compound	method	result
P-doped a-Ti0.50Si0.50/Si contact (sample 14, dopant on Si site 4 in plane 4, with 4 Si neighbors)	HSE06 with spin–orbit coupling	energy change on segregation from the bulk -0.39 eV; n-SBH change -0.520 eV
As substituting for Si on the film side of the interface between Si and amorphous Ti0.50Si0.50 (sample 1, site 1, coordinated by 4 Ti and 1 Si)	r2SCAN (our DFT code, on VASP's structure)	energy change on segregation from the bulk -1.06 eV; n-SBH change 0.031 eV
As replacing Ge at site 5 of an amorphous Ti0.33(Si,Ge)0.67 film in contact with Si0.5Ge0.5 (sample 2, coordination: 5 Ti, 1 Ge, 1 Si)	r2SCAN (VASP, unrelaxed, k points: 2)	energy change on segregation from the bulk -1.07 eV; n-SBH change -0.064 eV
P replacing Si at site 3, coordinated by 5 Ti and 2 Ge, in the amorphous layer of an a-Ti0.62(Si,Ge)0.38/Si0.5Ge0.5 contact (sample 1)	HSE06 with spin–orbit coupling	energy change on segregation from the bulk -1.42 eV; n-SBH change -0.084 eV
sample 4 of the junction between Si0.5Ge0.5 and amorphous Ti0.33(Si,Ge)0.67 with Sb in place of Ge (atomic layer 3, site 4, first coordination shell: 1 Ti, 1 Ge, 3 Si)	r2SCAN (VASP, relaxed, force limit: 0.01, k points: 4, spin orbit: False)	energy change on segregation from the bulk -0.33 eV; n-SBH change -0.349 eV; ΔV on dopant incorporation 6.09 Å^3
B for Si in plane 2 (site 4, with 3 Ti and 3 Si as neighbours) at a contact of amorphous Ti0.50Si0.50 on Si, sample 14	r2SCAN (our DFT code, unrelaxed, k points: 4)	energy change on segregation from the bulk -0.72 eV; n-SBH change 0.112 eV
In for Si in plane 2 (site 2, with 4 Si as neighbours) at a contact of amorphous Ti0.33Si0.67 on Si, sample 4	HSE06 with spin–orbit coupling	energy change on segregation from the bulk -0.86 eV; n-SBH change 0.292 eV
Ga-doped a-Ti0.50Si0.50/Si contact sample 14 (dopant on Si site 3, layer 2, coordination: 2 Ti + 4 Si)	r2SCAN (VASP, relaxed, k points: 4)	energy change on segregation from the bulk -1.27 eV; n-SBH change 0.08 eV; ΔV on dopant incorporation 2.60 Å^3
S_Ge at the a-Ti0.50(Si,Ge)0.50/Si0.5Ge0.5 interface (wide sample 3, plane 1, site 7, neighbors: 3 Ti, 2 Ge, 1 Si)	r2SCAN (our DFT code, on VASP's structure, k points: 3)	energy change on segregation from the bulk -2.36 eV; n-SBH change -0.035 eV
Ga for Si in plane 2 (site 3, with 2 Ge and 2 Si as neighbours) at a contact of amorphous Ti0.50(Si,Ge)0.50 on Si0.5Ge0.5, wide sample 6	r2SCAN (our DFT code, unrelaxed)	energy change on segregation from the bulk -0.2 eV; n-SBH change 0.209 eV
S substituting for Si on the film side of the interface between Si and amorphous Ti0.50Si0.50 (sample 1, site 2, coordinated by 5 Ti and 3 Si)	r2SCAN (our DFT code, on VASP's structure, k points: 4)	energy change on segregation from the bulk -1.78 eV; n-SBH change 0.072 eV
Sn substituting for Si on the film side of the interface between Si and amorphous Ti0.50Si0.50 (sample 10, site 1, coordinated by 1 Ti and 3 Si)	HSE06 with spin–orbit coupling	energy change on segregation from the bulk -0.18 eV; n-SBH change -0.019 eV
Si0.5Ge0.5 contacted by amorphous Ti0.50(Si,Ge)0.50 (sample 4) with Se in place of Ge at site 3 of plane 5 (neighboring atoms: 1 Ge, 3 Si)	r2SCAN (VASP, relaxed)	energy change on segregation from the bulk -0.33 eV; n-SBH change -0.547 eV; ΔV on dopant incorporation 11.5 Å^3
Sb substituting for Si on the film side of the interface between Si and amorphous Ti0.50Si0.50 (sample 10, site 1, coordinated by 1 Ti and 3 Si)	HSE06 with spin–orbit coupling	energy change on segregation from the bulk -0.73 eV; n-SBH change -0.140 eV
Sn-doped a-Mo0.33Si0.67/Si contact (sample 2, dopant on Si site 3 in plane 3, with 4 Si neighbors)	r2SCAN (VASP, unrelaxed)	energy change on segregation from the bulk -0.17 eV; n-SBH change -0.008 eV
Se substituting for Si on the film side of the interface between Si and amorphous Ti0.50Si0.50 (sample 1, site 2, coordinated by 5 Ti and 3 Si)	HSE06 with spin–orbit coupling	energy change on segregation from the bulk -1.60 eV; n-SBH change 0.055 eV
Al for Si in plane 2 (site 2, with 4 Si as neighbours) at a contact of amorphous Ti0.33Si0.67 on Si, sample 4	HSE06 with spin–orbit coupling	energy change on segregation from the bulk -0.69 eV; n-SBH change 0.425 eV
B-doped a-Co0.50Si0.50/Si contact (sample 3, dopant on Si site 1 in plane 3, with 4 Si neighbors)	r2SCAN (VASP, relaxed)	energy change on segregation from the bulk -0.21 eV; n-SBH change 0.510 eV; ΔV on dopant incorporation -10.5 Å^3
P-doped a-Co0.50Si0.50/Si contact sample 2 (dopant on Si site 1, layer 1, coordination: 1 Co + 3 Si)	HSE06 (our DFT code, unrelaxed, k points: 2, spin: True)	energy change on segregation from the bulk -0.78 eV; n-SBH change -0.370 eV
C for Ge in the film (site 1, with 3 Ge and 1 Si as neighbours) at a contact of amorphous Ti0.50(Si,Ge)0.50 on Si0.5Ge0.5, sample 17	r2SCAN (VASP, relaxed)	energy change on segregation from the bulk 0.44 eV; n-SBH change -0.100 eV; ΔV on dopant incorporation -19.8 Å^3
Al-doped a-Pt0.50Si0.50/Si contact (sample 2, dopant on Si site 4 in plane 2, with 4 Si neighbors)	HSE06 with spin–orbit coupling	energy change on segregation from the bulk -0.64 eV; n-SBH change 0.152 eV
B-doped a-Hf0.50Si0.50/Si contact (sample 1, dopant on Si site 2 in plane 3, with 4 Si neighbors)	r2SCAN (our DFT code, on VASP's structure, k points: 4, spin orbit: False)	energy change on segregation from the bulk -0.58 eV; n-SBH change 0.560 eV
carbon impurity in an open-volume site of an amorphous Ti0.33Si0.67 contact film on silicon (site 1, empty coordination shell, sample 4)	r2SCAN (VASP, relaxed)	energy change on segregation from the bulk 0.87 eV; n-SBH change -0.097 eV; ΔV on dopant incorporation -4.27 Å^3
Sn_Si defect coordinated to 3 Ge and 1 Si at site 1 in plane 3 of Si0.5Ge0.5/a-Ti0.33(Si,Ge)0.67 junction sample 4	HSE06 with spin–orbit coupling	energy change on segregation from the bulk 0.03 eV; n-SBH change 0.013 eV